Calculated properties

PBEsol+DMFT gives Fe2Pt in No. 227 a long-time d-shell moment in the paramagnet (maximum over sites) of 2.168 μ_B and a maximum equal-time d-shell moment of 2.555 μ_B. PBEsol+DMFT gives NbAu2 in No. 63 a long-time d-shell moment in the paramagnet (maximum over sites) of 0.171 μ_B, a maximum equal-time d-shell moment of 1.770 μ_B and a mass enhancement factor of 1.140. PBEsol+DMFT predicts that Ba3Cr2S6 in No. 167 (remark: not the ground state) has a long-time d-shell moment in the paramagnet (maximum over sites) of 3.174 μ_B and a maximum equal-time d-shell moment of 3.377 μ_B. PBEsol+DMFT predicts that Sc3Zr3FeBi2 in No. 189 has a long-time d-shell moment in the paramagnet (maximum over sites) of 0.466 μ_B and a maximum equal-time d-shell moment of 1.842 μ_B. PBEsol+DMFT gives Cu2FeGeSe4 in No. 42 a long-time d-shell moment in the paramagnet (maximum over sites) of 3.024 μ_B and a maximum equal-time d-shell moment of 3.126 μ_B. PBEsol+DMFT gives FeIr2Ga4 in No. 12 a long-time d-shell moment in the paramagnet (maximum over sites) of 1.612 μ_B, a maximum equal-time d-shell moment of 2.197 μ_B and a mass enhancement factor of 2.530. PBEsol+DMFT gives LaRh3B2 in No. 191 a long-time d-shell moment in the paramagnet (maximum over sites) of 0.031 μ_B, a maximum equal-time d-shell moment of 1.247 μ_B and a mass enhancement factor of 1.055. PBEsol+DMFT predicts that 1T-VSe2 in P-3m1 has a long-time d-shell moment in the paramagnet (maximum over sites) of 0.626 μ_B and a maximum equal-time d-shell moment of 1.930 μ_B. PBEsol+DMFT predicts that a neutral Zn vacancy (V_Zn) (14-fold site) in YCo2Zn10 in No. 12 (26 atoms/cell) has a long-time d-shell moment in the paramagnet (maximum over sites) of 0.663 μ_B and a maximum equal-time d-shell moment of 1.455 μ_B. PBEsol+DMFT predicts that a film, in (110) orientation, of Pt3Cu (around 10 Å thick, {100} surface in the parent cubic setting, substitutional Ni on the outermost Pt sites) has a long-time d-shell moment in the paramagnet (maximum over sites) of 0.932 μ_B and a maximum equal-time d-shell moment of 1.049 μ_B. PBEsol+DMFT predicts that the neutral H interstitial (H_i) in BaMnAs2O8 in No. 12 (36 atoms/cell) (remark: not the ground state) has a long-time d-shell moment in the paramagnet (maximum over sites) of 3.865 μ_B and a maximum equal-time d-shell moment of 3.952 μ_B. PBEsol+DMFT gives copper molybdate-III (remark: not the ground state) a long-time d-shell moment in the paramagnet (maximum over sites) of 0.904 μ_B and a maximum equal-time d-shell moment of 0.973 μ_B. PBEsol+DMFT gives a Ba-for-Ca substitution (Ba_Ca) in CaIrFeGe2 in No. 119 (1/5 substitution) a long-time d-shell moment in the paramagnet (maximum over sites) of 1.374 μ_B and a maximum equal-time d-shell moment of 2.120 μ_B. PBEsol+DMFT predicts that an Al-for-Ti substitution (Al_Ti) in Ti2Ag in No. 139 (1/18 substitution) has a long-time d-shell moment in the paramagnet (maximum over sites) of 0.126 μ_B and a maximum equal-time d-shell moment of 1.678 μ_B. PBEsol+DMFT predicts that the (10-10) surface of Fe2Co3Ge in P-3m1 (6.9 Å film) has a long-time d-shell moment in the paramagnet (maximum over sites) of 2.776 μ_B and a maximum equal-time d-shell moment of 2.918 μ_B. PBEsol+DMFT gives a Fe-for-Ir substitution (Fe_Ir) in LaIrNi2 in No. 160 (1/8 substitution) a long-time d-shell moment in the paramagnet (maximum over sites) of 2.321 μ_B and a maximum equal-time d-shell moment of 2.594 μ_B.